Simulation summary

| crystal | symmetry | case | theory | remark | substitution energy [eV] |
|---|---|---|---|---|---|
| scandia | R-3c, rhombohedral | As replacing O (AsO), 1 of 24 replaced | DFT-PBE | - | 8.55 |
| Ag | Fm-3m | Cd substituting for Ag, 1 in 27 | DFT-PBEsol | doubtful | -0.42 |
| GeIn2O7Si | Cm, monoclinic | N replacing O (NO) (site 3 of 5), 1 of 21 replaced | SevenNet-0 (machine-learned potential) | - | 5.00 |
| MgF2 | Imma | Bi substituting for Mg, 1 in 8 | MACE-MPA-0 (machine-learned potential) | - | 4.44 |
| MoReS2Te2 | Imm2, orthorhombic | In replacing Mo (InMo), 1 of 4 replaced | r2SCAN+D3(BJ)-ATM | doubtful: it includes the strain energy of another functional's geometry | 1.80 |
| C15 HfZn2 | Fd-3m, cubic | Zr replacing Hf (ZrHf), 1 of 8 replaced | DFT (LDA) | doubtful: it includes the strain energy of another functional's geometry | -0.15 |
| Cd2MgO6Zn3 | P3m1, trigonal | Ag replacing Zn (AgZn) (site 2 of 3), 1 of 9 replaced | DFT-PBE | - | 3.54 |
| Al3AsP2 | P3m1, trigonal | Te replacing As (TeAs), 1 of 4 replaced | r2SCAN+D3(BJ)-ATM | doubtful: it includes the strain energy of another functional's geometry | 1.45 |
| AlInN2 | P3m1, trigonal | Fe replacing Al (FeAl), (0001) biaxial strain ε∥ = +1.6% (ordered-cell indexing), 1 of 9 sublattice sites | DFT-PBEsol | doubtful | 3.61 |
| Ag5PS4Cl2 | Amm2 | Sb substituting for S (4-fold site), 1 in 12 | DFT (r2SCAN) | doubtful: it includes the strain energy of another functional's geometry | 1.72 |
| AsCdCs4P | R3m, rhombohedral | Li replacing Cd (LiCd), 1 of 4 replaced | PET-OMat-S (machine-learned potential) | - | 0.63 |
| iridium dioxide | P42/mnm, tetragonal | Ta replacing Ir (TaIr), 1 of 8 replaced | SCAN | doubtful: it includes the strain energy of another functional's geometry | -6.40 |
| Cl4Cs2InLi | P4mm, tetragonal | Se replacing Cl (SeCl) (next to 1 Li), 1 of 16 replaced | SCAN | doubtful: it includes the strain energy of another functional's geometry | 3.53 |
| IrLi2O6Re | R3, rhombohedral | Mo replacing Re (MoRe), 1 of 4 replaced | PET-OMAD-S (machine-learned potential) | - | -1.20 |
| MoO6W | Pm, monoclinic | F replacing O (FO) (site 2 of 6), (001) biaxial strain ε∥ = +3% (ordered-cell indexing), 1 of 24 sublattice sites | rVV10 | - | -0.90 |
| HfS2Se2Ti | P3m1, trigonal | As replacing S (AsS) (next to 3 Hf), 1 of 8 replaced | PET-MAD-S 1.6 (machine-learned potential) | doubtful: it includes the strain energy of another functional's geometry | 2.60 |